Al1 Pt1 in P213, no. 198, unsupported nanowire of diameter 0.46 nm with its axis along [110], made, modeled as a periodic Al4Pt4 cell of 8 atoms
functional: r2SCAN meta-GGA
remark: this method missed its lab check on elements' work functions; partly reconstructed from the ideal cut; counted from a Fermi level inside its gap
WF: 4.53 eV

an adlayer of atomic N on N-terminated ε-TaN(10-11), 1.12 nm² cell
functional: rev-vdW-DF2
remark: the surface itself rearranges; lies above a mixture of thinner and denser layers in rev-vdW-DF2
work function for an areal density of 8.0 adsorbates per nm²: 5.49 eV
mean atoms-in-molecules (Bader) net charge per adsorbate at 8.0 per square nanometre: -1.20 e
work function for an areal density of 8.9 adsorbates per nm²: 5.47 eV
mean atoms-in-molecules (Bader) net charge per adsorbate at 8.9 per square nanometre: -1.18 e

initially clean W(110) after adsorption of 21.2 F atoms per nm², surface unit cell of 0.85 nm²
functional: r2SCAN+rVV10
remark: a rebuilt layer, which a real surface needn't reach; this method missed its lab check on level shifts
surface work function: 5.65 eV
work function change relative to the unmodified surface: 0.71 eV

pseudomorphic Pt on V(100), 2 monolayers
functional: r2SCAN+rVV10
remark: the slab's magnetism may be an artefact
workfunction: 5.67 eV
nearest-neighbor distance from the first layer to substrate V: 2.52 Å
q_Bader per atom (first layer): -0.73 e
abs(μ_spin) per atom (Hirshfeld, top layer): 0.00 μB
top-layer εd relative to EF: -1.73 eV

CN* on Si-terminated IrSi(011) (axis setting b < a < c), 1.57 nm² surface supercell
functional: rev-vdW-DF2
remark: the surface itself rearranges; lies above a mixture of thinner and denser layers in rev-vdW-DF2
work function for an areal density of 8.9 adsorbates per nm²: 7.75 eV
mean atoms-in-molecules (Bader) net charge per adsorbate at 8.9 per square nanometre: -0.74 e

Mo1 Si2 in I4/mmm, no. 139, unsupported (101) film with a thickness of 1.19 nm, made, slab of 12 atomic layers cleaved to leave Si 0.99 Å above the underlying Mo plane on each face
functional: RPBE on rescaled r2SCAN geometries
remark: this method missed its lab check on elements' work functions
WF: 4.89 eV

one Re atom on free-standing monolayer 1H-TaS2 with one S vacancy in the upper face, where it lands from above, in a periodic sheet of 47 atoms
functional: rev-vdW-DF2
work function on the side with the atom: 5.78 eV

an adlayer of CN on Si-terminated Mo3Si(110), 1.35 nm² cell
functional: rev-vdW-DF2
remark: lies above a mixture of thinner and denser layers in rev-vdW-DF2
work function for an areal density of 3.0 adsorbates per nm²: 5.24 eV
mean atoms-in-molecules (Bader) net charge per adsorbate at 3.0 per square nanometre: -1.30 e

adlayer of Cp on Si-terminated PtSi(011) (axes b < a < c), 1.58 nm² surface supercell
functional: rev-vdW-DF2
work function for an areal density of 2.5 adsorbates per nm²: 3.95 eV
mean atoms-in-molecules (Bader) net charge per adsorbate at 2.5 per square nanometre: -1.18 e
work function for an areal density of 3.2 adsorbates per nm²: 4.09 eV
mean atoms-in-molecules (Bader) net charge per adsorbate at 3.2 per square nanometre: -0.96 e
work function for an areal density of 3.8 adsorbates per nm²: 4.17 eV
mean atoms-in-molecules (Bader) net charge per adsorbate at 3.8 per square nanometre: -0.79 e

adlayer of dmbd on Ru/Si-terminated CsCl-type RuSi(110), 0.97 nm² cell, dmbd: 2,3-dimethylbutadiene
functional: rev-vdW-DF2
remark: a forced packing, past saturation
work function for an areal density of 4.1 adsorbates per nm²: 3.93 eV
mean atoms-in-molecules (Bader) net charge per adsorbate at 4.1 per square nanometre: -0.37 e

Al(CH3)-covered Al-terminated Al3Ti(110), 1.4 nm² surface supercell
functional: rev-vdW-DF2
work function for an areal density of 0.7 adsorbates per nm²: 4.17 eV
mean atoms-in-molecules (Bader) net charge per adsorbate at 0.7 per square nanometre: -0.06 e
work function for an areal density of 2.9 adsorbates per nm²: 4.25 eV
mean atoms-in-molecules (Bader) net charge per adsorbate at 2.9 per square nanometre: 0.00 e
work function for an areal density of 4.3 adsorbates per nm²: 4.42 eV
mean atoms-in-molecules (Bader) net charge per adsorbate at 4.3 per square nanometre: 0.04 e

one Zr atom on freestanding graphene containing a 55-77 Stone-Wales defect, as-landed position, N_sheet = 72 with PBC
functional: r2SCAN+rVV10
remark: the atom heals the defect
work function on the side with the atom: 3.60 eV

rhodium (211) substrate carrying an adsorbed layer of atomic phosphorus, 1.07 nm² surface supercell
functional: rev-vdW-DF2
work function for an areal density of 13.1 adsorbates per nm²: 5.04 eV
mean atoms-in-molecules (Bader) net charge per adsorbate at 13.1 per square nanometre: 0.08 e

NH-covered Si-terminated TaSi2(10-12), 1.53 nm² surface supercell
functional: rev-vdW-DF2
work function for an areal density of 0.7 adsorbates per nm²: 4.78 eV
mean atoms-in-molecules (Bader) net charge per adsorbate at 0.7 per square nanometre: -1.27 e

one Mo atom on free-standing monolayer 1H-TaS2 with two S vacancies, one in each face and as close as they can be, where it lands, in a periodic sheet of 46 atoms
functional: rev-vdW-DF2
work function on the side with the atom: 5.71 eV

TiN(100) slab, initially bare, with Cl surface coverage of 2.8 atoms per square nanometre, surface unit cell of 0.71 nm²
functional: rev-vdW-DF2//r2SCAN+rVV10
surface work function: 5.38 eV
work function change relative to the unmodified surface: 2.19 eV

initially clean Cu(110) after adsorption of 1.4 Br atoms per nm², surface unit cell of 0.72 nm²
functional: rev-vdW-DF2//r2SCAN+rVV10
remark: r2SCAN+rVV10 missed its lab check on level shifts
surface work function: 5.09 eV
work function change relative to the unmodified surface: 0.37 eV

an adlayer of atomic C on Si-terminated C54-TiSi2(111), 1.36 nm² cell
functional: rev-vdW-DF2
remark: the surface itself rearranges; lies above a mixture of thinner and denser layers in rev-vdW-DF2
work function for an areal density of 8.8 adsorbates per nm²: 4.62 eV
mean atoms-in-molecules (Bader) net charge per adsorbate at 8.8 per square nanometre: -2.23 e
work function for an areal density of 9.5 adsorbates per nm²: 4.62 eV
mean atoms-in-molecules (Bader) net charge per adsorbate at 9.5 per square nanometre: -2.24 e

single Bi atom on free-standing graphene with a divacancy co-doped by N and O alternating over its 4 rim sites, as-landed position, N_sheet = 70 with PBC
functional: r2SCAN+rVV10
work function on the side with the atom: 3.68 eV

ethylbenzene-covered Ru(10-11), 1.59 nm² cell, PhEt: ethylbenzene
functional: rev-vdW-DF2
remark: at best metastable in rev-vdW-DF2; a forced packing, past saturation
work function for an areal density of 3.2 adsorbates per nm²: 3.45 eV
mean atoms-in-molecules (Bader) net charge per adsorbate at 3.2 per square nanometre: -0.53 e

layer of NH3 adsorbed on the (001) face of beta-Mo2N terminated by both molybdenum and nitrogen, 1.08 nm² surface supercell
functional: rev-vdW-DF2
work function for an areal density of 7.4 adsorbates per nm²: 2.50 eV
mean atoms-in-molecules (Bader) net charge per adsorbate at 7.4 per square nanometre: -0.11 e
work function for an areal density of 8.3 adsorbates per nm²: 2.46 eV
mean atoms-in-molecules (Bader) net charge per adsorbate at 8.3 per square nanometre: -0.12 e

adsorbed BH on the (211) surface of iridium, 1.09 nm² surface supercell
functional: rev-vdW-DF2
work function for an areal density of 0.9 adsorbates per nm²: 5.55 eV
mean atoms-in-molecules (Bader) net charge per adsorbate at 0.9 per square nanometre: 0.16 e
work function for an areal density of 5.5 adsorbates per nm²: 5.67 eV
mean atoms-in-molecules (Bader) net charge per adsorbate at 5.5 per square nanometre: 0.20 e
work function for an areal density of 9.1 adsorbates per nm²: 5.71 eV
mean atoms-in-molecules (Bader) net charge per adsorbate at 9.1 per square nanometre: 0.23 e

adsorbed Al(CH3) on the Al/Ni-terminated (110) surface of NiAl, 0.94 nm² surface supercell
functional: rev-vdW-DF2
remark: the surface itself rearranges
work function for an areal density of 10.7 adsorbates per nm²: 4.24 eV
mean atoms-in-molecules (Bader) net charge per adsorbate at 10.7 per square nanometre: 0.67 e

single Cd atom on unsupported graphene with a six-carbon pore, one hexagon in size, whose 6 pore-edge atoms are substituted by N, as-landed position, N_sheet = 66 with PBC
functional: r2SCAN+rVV10
work function on the side with the atom: 3.91 eV